{"formula": "NbMoAlC", "sg": "P-6m2", "xc": "DFT-PBE", "formation energy [eV/atom]": -0.40}
{"formula": "NaCu₄S₃O", "sg": "P3m1", "xc": "DFT-PBE", "formation energy [eV/atom]": -0.39}